formula	space group	method	result
PaY₃K₃S₈	R3̄m	r²SCAN+rVV10	average Bader volume of K 21.4 Å3; average Bader volume of Y 14.6 Å3; average Bader volume of Pa 20.0 Å3; average Bader volume of S 34.4 Å3
W₂Ba₃O₉	R3̄m	r²SCAN + spin-orbit coupling	energy separation of the spin-split valence bands 0.00 meV; linear spin-splitting coefficient for holes 0.00 eV Å; spin splitting of the conduction band 0.00 meV; conduction-band spin-splitting coefficient α 0.00 eV Å
Ag₃Ho₂CsTe₅	Cmcm	r²SCAN+rVV10	conduction-band effective mass 0.56 m₀
La2Ni4GeP3	P4mm	r2SCAN	Drude plasma energy ħΩ_p 4.01 eV; Fermi-surface rms average of vF 4.62 ×10⁵ m/s; resistivity–mean free path product (ρλ) 14.5 ×10⁻¹⁶ Ω m²; minimum plasma energy ħω_p 3.91 eV; ħω_p (max) 4.21 eV; ρλ product along the best axis 13.6 ×10⁻¹⁶ Ω m²